Simulation summary

Formula  System  Theory  Remark  Quadrupole coupling C_Q of ¹⁷O [MHz]
amorphous InGaZnO4 with a low mass density of 5.53 g cm⁻³  O atom (bonded to 3 Ga; 3.94 Å from the defect) at interstitial H (charge -1; as H on metal; nearest metals Zn at 1.8 Å, In at 1.9 Å, Ga at 2.6 Å, Zn at 2.7 Å and Ga at 3.4 Å)  LAK on r2SCAN geometries  such values missed their lab check; a learned potential made the glass; usually not the lowest form at this charge  4.53